First-principles data

| Compound | Space group | Method | Formation energy [eV per atom] |
|---|---|---|---|
| FeCo$_2$Ni$_4$Ag | Pmm2 | MACE-MPA-0 (machine-learned potential) | 0.13 |
| Ba2TiSnO6 | P4/mmm | PBEsol | -2.76 |